crystal  symmetry  system  theory  surface energy [J/m2]
Ruddlesden-Popper K3Zn2F7  -  (101) facet, terminated by a half layer of K, with F, K and F beneath  DFT (r2SCAN)  0.49
tetragonal Y5Bi4Se  I4/m  (001) facet, Y5Bi4Se-terminated, with Y5Bi4Se beneath  r2SCAN+rVV10  0.64
Cu3MgFe2O8  R-3m  (10-11) surface, ending in half a plane of Cu over Fe  DFT (r2SCAN)  1.55
hexagonal cesium manganese iodide  P6_3/mmc  (11-20) facet, terminated by a half layer of I, with CsMnI beneath  r2SCAN+U+rVV10  0.20
monoclinic Ca3Ag4In2  C2/m  (010) facet, Ca3Ag4In2-terminated, with Ca3Ag4In2 beneath  DFT (r2SCAN)  0.80
cubic cobalt antimony sulfide  P2_13  (100) facet, SbS-terminated, with Co beneath  DFT (r2SCAN)  0.97
tetragonal La3Ta2N5Se2  I4/mmm  (103) facet, terminated by a half layer of La, with Se beneath  DFT (r2SCAN)  1.27
tetragonal KSn2Cl5  I4/mcm  (001) facet, terminated by a half layer of K, with 2 Cl beneath  r2SCAN+rVV10  0.24
La5Ir4Sn10  P4/mbm  (110) surface, ending in half a plane of La over 2 Sn  DFT (r2SCAN)  1.07
Hf5CN4  R-3m  (10-110) surface, ending in Hf5CN4 over Hf5CN4  DFT (r2SCAN)  1.71
LaSe2  P21/c  (100) surface, ending in Se over La  r2SCAN+rVV10  0.65
tetragonal Sc4SbTe3  I4/mmm  (100) facet, Sc4SbTe3-terminated, with Sc4SbTe3 beneath  r2SCAN+rVV10  0.61
tetragonal ordered Sr0.5Ca0.5O  I4_1/amd  (100) facet, SrCaO2-terminated, with SrCaO2 beneath  DFT (r2SCAN)  0.66
hexagonal ZrCo3B2  P6/mmm  (10-11) facet, terminated by a half layer of Co, with B beneath  DFT (r2SCAN)  2.93
In4Se3S2  C2/m  (100) surface, ending in In over Se  r2SCAN+rVV10  0.29
trigonal Ti3TaAl2  P-3m1  (11-20) facet, Ti3TaAl2-terminated, with Ti3TaAl2 beneath  DFT (r2SCAN)  2.18